the gas-phase dissociative electron attachment e⁻ + SiH2(NEt2) → SiH(NEt2)⁻ + H was studied in B2GP-PLYP-D3(BJ)//ωB97X-D3(BJ) (remark: not checked against measurements), where its thermochemical onset at 0 K equals 2.10 eV.

4H-SiC (P63mc) with P on 6.25% of the Si sites (3.0×10²¹ cm⁻³) (periodic array of neutral dopants, site beside 4 C (quasi-cubic), at the undoped r2SCAN lattice, site symmetry 3m, no spin-orbit coupling) was studied in TASK on r²SCAN geometries (remark: not checked against measurements; another form is close in energy, and other methods may prefer it; the Fermi level is uncertain), where its Fermi energy measured from the bottom of the conduction band equals 0.457 eV.

Within ωB97M-V//ωB97X-D3(BJ), the gas-phase dissociation MoCl4(NCMe)⁺ → MoCl3(NCMe) + Cl⁺ (NCMe: acetonitrile) (remark: not checked against measurements) is found to have a ΔE of dissociation at 0 K of 8.10 eV.

Within rev-vdW-DF2, the reaction AlH(acac)* → Al(acac)* + H* on Al/Sc-terminated Al3Sc(111) (acac: acetylacetonate) (remark: this method puts whole depositions too far uphill) is found to have a reaction energy E_rxn, non-interacting separate adsorbates of -0.01 eV.

Within r²SCAN+rVV10, monoclinic (P21/c) HfO2 with Nd on 6.25% of the cation sites and compensating vacancies on 1.56% of the O sites (clamped to the polar phase's (001) plane at +2% biaxial strain, in its own lowest orientation, one quasi-random Hf30Nd2O63 cell) (remark: not checked against measurements) is found to have a min(a_pc, b_pc, c_pc) of 5.141 Å, a pseudocubic lattice parameter b_pc, with a_pc ≤ b_pc ≤ c_pc of 5.142 Å and a longest pseudocubic lattice parameter of 5.363 Å.

Within r²SCAN with semicore states, an O atom (bonded to 4 Zn at 1.92 to 2.00 Å) in gallium zinc oxide (amorphous, 1 Ga per 2 Zn) (pristine structure from quench run 2) (remark: such values missed their lab check; a learned potential made the glass) is found to have a C_Q (e²qQ/h) of ¹⁷O of 2.06 MHz.

Within optB88-vdW//r²SCAN+rVV10, an inhibitor layer of trimethoxy(propyl)silane (bound by Si(nPr)(OMe)3 → SiC5H13O2* + CH3O*) on a-MoO₃ with 4.1 OH/nm² (Mo native oxide model) (1.46 nm² periodic slab model) (remark: r2SCAN+rVV10 missed its lab check on layers' densities and losses; not fully relaxed; one patch of a glass that a learned potential made; the reference surface relaxed to a lower form) is found to have a reaction energy per molecule for raising the grafting density from 0.7 to 1.4 nm⁻² of -1.39 eV and a reaction energy per molecule for raising the grafting density from 1.4 to 2 nm⁻² of -0.55 eV.

electron-induced dipolar dissociation (DD) of an isolated BH molecule into B⁺ and H⁻ was studied in CCSD(T)//ωB97X-D3(BJ) (remark: not checked against measurements), where its thermochemical onset at 0 K equals 11.01 eV.

SiCl₃F/C49-TiSi₂(021) (Si-terminated, a < c < b) was studied in rev-vdW-DF2 (remark: this method missed its lab check on binding energies), where its harmonic Gibbs free energy of adsorption at 10 Pa and 200 °C equals 0.87 eV, its harmonic Gibbs free energy of adsorption at 10 Pa and 300 °C equals 1.11 eV and its harmonic Gibbs free energy of adsorption at 10 Pa and 400 °C equals 1.34 eV.

A Zn-on-Sn substitution (Zn_Sn) in cassiterite (SnO₂) (defects of charge -2, no scattering by free electrons or holes, mean over crystal directions) was studied in PBEsol (partly with r²SCAN force constants) + T-matrix and Boltzmann transport (remark: the same calculation in r2SCAN missed its lab check on dopants that give free carriers; the defect's scattering is probably a little low; the change in the bonds probably reaches beyond the atoms calculated), where its phonon thermal conductivity at 300 K and a defect density of 1 × 10¹⁷ cm⁻³ equals 38.4 W/m·K, its phonon heat conductivity for 1 × 10¹⁸ defects per cubic centimetre at 300 K equals 38.3 W/m·K, its κ_L at 300 K with 1 × 10¹⁹ defects/cm³ equals 37.6 W/m·K, its phononic thermal conductivity at 300 K with 1 × 10²⁰ defects per cubic centimeter equals 32.2 W/m·K and its phonon heat conductivity for 1 × 10²¹ defects per cubic centimeter at 300 K equals 17.3 W/m·K.

Within r²SCAN+rVV10, H₂Se adsorbed on silicon (100)-(2×1) terminated with one H per dimer atom (coverage 0.85 × 10¹⁴ cm⁻², molecular state) (remark: not checked against measurements) is found to have an adsorption energy, defined as E(adsorbate/surface) − E(surface) − E(free adsorbate) of -0.17 eV.

A Cl atom (in Cl3OW; bonded to W) of reacted WOCl4 (split into Cl3OW (on Al and Ru) and Cl (on Al and Ru)) on pristine RuAl(110) (coverage = 1.00/nm2) was studied in r²SCAN ΔSCF on r²SCAN+rVV10 geometries (remark: its lab check passed, but had no case like this; other products may be lower), where its Cl 2p3/2 BE (vs. E_F, one-point calibration to experiment) equals 198.55 eV.

Within HSE06+rVV10 on r²SCAN+rVV10 geometries, Zn/1H-MoS₂ free-standing monolayer with one S2 double vacancy, both S atoms of a column removed (one Zn atom) (remark: not checked against measurements; assumes that the spin changes freely) is found to have a trans-sheet penetration energy barrier measured from the as-landed position of 2.65 eV.

Within r²SCAN+rVV10 + harmonic transition-state theory on rescaled r²SCAN geometries and vibrations, interstitial H diffusion in Ti₂AlC (P6₃/mmc, no. 194) (tunneling neglected, fastest direction, which lies in the (001) plane, at 1 bar H₂, assuming a dilute solution and no compound formation) (remark: not checked against measurements) is found to have a base-10 logarithm of the permeability in atoms per meter per second at 800 °C of 18.7.

Within B2GP-PLYP-D3(BJ)//ωB97X-D3(BJ), the gas-phase dissociative ionization e⁻ + GeCl(NMe2)2 → GeCl(NMe2) + NMe2⁺ + 2 e⁻ (remark: not checked against measurements; a ground state's spin is unsure; the ion is taken intact, though it has a lower isomer) is found to have a thermochemical onset at 0 K of 9.76 eV.

Within optB88-vdW//rev-vdW-DF2, the reaction Al(Me-amd)* → Al* + Me-amd* on Al-terminated θ-CuAl2(001) (Me-amd: N,N'-dimethylacetamidinate) (remark: this method puts whole depositions too far uphill) is found to have a reaction energy E_rxn, non-interacting separate adsorbates of -0.24 eV.

An O atom (bonded to 2 Ga and 1 Zn; 3.36 Å from the defect) at interstitial H (charge +1; as a hydroxyl; nearest metals Zn at 2.5 Å, In at 2.5 Å, Zn at 2.7 Å, In at 2.8 Å and Ga at 3.5 Å) in amorphous indium gallium zinc oxide with an atomic ratio of In:Ga:Zn = 3:1:2 was studied in DFT (r2SCAN) (remark: not checked against measurements; a learned potential made the glass; includes a lasting rearrangement of the glass; without the cell's charged background, about 0.2 eV higher per unit of positive charge; with the core hole its sign may differ), where its initial-state chemical shift of the O 1s binding energy from its mean in the defect-free film equals 0.55 eV and its O 1s binding energy shift in the initial-state approximation, relative to the same atom without the defect equals 0.51 eV.

a single Cl-for-O substitution in an amorphous oxide with cation composition In:Ga:Zn = 1:1:2 (O site with nearest neighbors before doping at 1.93, 2.01, 2.11 Å (Zn) and 2.08 Å (In), E_C − E_F = 0, energies referred to ½Cl₂ and ½O₂) was studied in DFT (r2SCAN) (remark: a learned potential made the glass; not checked against measurements; one site in one model; in a larger cell the conduction band may take its electrons; the ion has left its site, so it's more like an interstitial near a neutral vacancy), where its E^f (q = -1) equals 2.03 eV.

gaseous WO (name: tungsten monoxide) was studied in ωB97M-V//ωB97X-D3(BJ) (remark: a ground state's spin is unsure), where its energy of the optimised cation relative to the vertically ionised molecule equals -0.02 eV and its ΔE for anion relaxation from the neutral equilibrium structure equals -0.08 eV.

Within RPBE//rev-vdW-DF2, the elementary step CHCHC* → CHC* + CH* on Rh(111) at an I precoverage of 4.0 nm⁻² (periodic surface cell of 1.01 square nanometres) (remark: not checked against measurements) is found to have a reaction energy E_rxn, non-interacting separate adsorbates of 0.30 eV.

Tricarbonyl(trimethylenemethane)ruthenium adsorbed on a full inhibitor layer of aniline (bound by aniline + OH* → C6H6N* + H2O; 3.9 per nm²), less one molecule per cell, on a-Ta₂O₅ (4.7 OH/nm²) (1.27 nm² periodic slab model) was studied in transition-state theory on r²SCAN+rVV10 (remark: not checked against measurements; one patch of a glass that a learned potential made; the slab has a lower form; with estimated vibrations), where its Arrhenius desorption activation energy of the intact molecule at 250 °C equals 0.52 eV, its log₁₀ of the Arrhenius prefactor for desorption of the intact molecule, in s⁻¹, at 250 °C equals 17.6, its base-10 logarithm of the rate constant for desorption of the intact molecule in s⁻¹ at 150 °C equals 11.3 and its base-10 logarithm of the rate constant for desorption of the intact molecule in s⁻¹ at 250 °C equals 12.5.

Within RPBE, Ru (P6₃/mmc, no. 194) (relaxed [0001] tensile loading at a fixed hydrostatic pressure of −2 GPa, stress and strain measured from equilibrium at that pressure) is found to have a true tensile stress at 1% strain of 5.00 GPa, a true tensile stress at 2.5% strain of 12.0 GPa and a true tensile stress at 5% strain of 22.3 GPa.

Within transition-state theory on PBE0-D3(BJ) with Lindemann falloff, the gas-phase reaction Al(C2H5)2(MeCp) → AlH(C2H5)(MeCp) + C2H4 (remark: the same calculation in ωB97M-V missed its lab check on main-group rates) is found to have a lg(k/s⁻¹) at 300 °C in 100 Pa of N₂ of -1.4.

The coherent twin interface on the (111) plane in SiC (F-43m, no. 216) (rotation twin, repeat distance 35 Å along the normal) was studied in HSE06 on r²SCAN geometries (remark: not checked against measurements; a shift away from the gap comes only from the repetition; not converged with the faults' spacing), where its calculated band-gap shrinkage equals -0.050 eV, its VBM shift relative to the perfect crystal equals 0.019 eV and its ΔE_c relative to the perfect crystal (positive = higher in energy) equals 0.069 eV.

An Al-on-Hf substitution next to a N-on-O substitution (Al_Hf–N_O) in m-HfO₂ (minimum-energy configuration at every charge state) was studied in DFT (r2SCAN) (remark: the pair may not be bound; not checked against measurements), where its lowest of the three principal elastic dipole components, charge -2, Fermi level pinned to the VBM (positive = lattice dilation) equals -12.7 eV, its median eigenvalue of P_ij for q = -2 and E_F = E_v (positive = lattice expansion) equals -0.1 eV and its highest principal component of the elastic dipole tensor, P_max (charge state -2, Fermi level at the valence band maximum, positive for expansion of the host) equals 6.2 eV.

bare Mo(110) with adsorbed AlMe2Cl (coverage 0.89 × 10¹⁴ cm⁻², molecular state) was studied in r²SCAN+rVV10 (remark: this method missed its lab check; at best metastable, as a reacted form is lower in r2SCAN+rVV10), where its adsorption energy relative to half a free dimethylaluminum chloride molecule, [AlMe2Cl]2 equals -1.59 eV.

Within CCSD(T)//ωB97X-D3(BJ), gaseous Re(OH)3 (name: trihydroxorhenium) (remark: not checked against measurements) is found to have a VIE of 7.77 eV, an electron affinity at the fixed neutral geometry of 0.45 eV, an electron affinity (adiabatic) of 0.70 eV and a VDE (anion) of 1.66 eV.

Ga on Hf's site in HfZrO4 (Pc) (net spin 0 μB at charge -1 and 1 μB at charge -2) was studied in HISS (remark: one charge is never the lowest (negative U); the host also self-traps holes; such values missed their lab check), where its vertical emission energy for recombination of a valence band hole with the defect in charge state -2 equals 4.60 eV.

Within LAK on r²SCAN geometries, Si-site-doped SiGe (F-43m) with 8.7×10²⁰ B atoms per cm³ (3.7% of that sublattice) (non-SOC calculation, ordered alloy host at its undoped r2SCAN lattice constants, periodic neutral impurity array) (remark: the same calculation in HSE06 missed its lab check) is found to have a calculated ΔE_g on doping (host-like band edges) of -0.017 eV.

Within transition-state theory on optB88-vdW//r²SCAN+rVV10, the reaction Hf(MeCp)2Me2 → C14H19Hf* + H* (by C-H scission; Hf(MeCp)2Me2 = dimethylbis(methylcyclopentadienyl)hafnium) on bare Pt(111) surface (10 Pa gas pressure, 1.07 nm² cell) (remark: r2SCAN+rVV10 missed its lab check on sticking probabilities; a lower path may exist; a lower, reacted state exists; assumes that the H is carried off; its electronic state is in doubt; with estimated vibrations) is found to have a log10 of the site-normalized net reaction rate in s⁻¹ at 150 °C, with competing channels neglected of 4.1, a log10 of the site-normalized net reaction rate in s⁻¹ at 250 °C, with competing channels neglected of 4.1, a log10 of the site-normalized net reaction rate in s⁻¹ at 350 °C, with competing channels neglected of 4.0 and a log10 of the site-normalized net reaction rate in s⁻¹ at 450 °C, with competing channels neglected of 4.0.

Within PBE0-D3(BJ)//ωB97X-D3(BJ), gaseous HC3N (name: cyanoacetylene) is found to have a VIE of 11.49 eV and an adiabatic ionisation energy of 11.29 eV.

the reaction cyclo[CH(SiCl)CHCHCHCH]* → (Cp)* + SiCl* on Ru/Si-terminated CsCl-type RuSi(110) was studied in RPBE//rev-vdW-DF2 (remark: not checked against measurements), where its reaction energy E_rxn, non-interacting separate adsorbates equals 0.39 eV.